Simulation summary

Q: What does r2SCAN+rVV10 with HSE06 band edges give for a SrFI/MoS2 van der Waals heterostructure (remark: this method failed a lab check: barrier for holes)?
A: The VBO (MoS2 − SrFI) is 0.957 eV.